According to r2SCAN+rVV10 with HSE06 band edges, Fm-3m Al(100) on Fm-3m LiF(100) (remark: this method failed a lab check: a barrier's change between two metals on one substrate) has an E_c − E_F at the interface of 6.21 eV and an E_F − E_v at the interface of 5.64 eV.